First-principles data

Al$_2$SrSi$_2$O$_8$ (space group P-3), on the lattice of BaAl2Si2O8 by HSE06 -> computed band-gap energy 6.46 eV
ordered Ba$_{0.75}$Ca$_{0.25}$Se (space group Cmmm) by GGA-PBEsol -> computed band-gap energy 1.75 eV
RbCsMgBr2Cl2 (space group I4mm) by DD-r²SCANH -> computed band-gap energy 7.47 eV
In$_5$Si (space group P2/m) by r²SCAN -> computed band-gap energy 0.00 eV
ordered Sn$_{0.5}$Si$_{0.5}$HfO$_4$ (space group P2/m) by HSE06 -> computed band-gap energy 4.05 eV
GaSe (space group Fm-3m) by HSE06 -> computed band-gap energy 0.00 eV; vs observed: GaSe (phase not stated): band gap = 2.02 eV
CsTaOBr₂Cl₂ (space group No. 5) by B3PW91 -> computed band-gap energy 3.87 eV
ordered Mg$_{0.5}$Zn$_{0.5}$Se (space group P-4m2), +2.25% biaxial strain in the (001) plane, other dimensions held by HSE06 -> computed band-gap energy 2.68 eV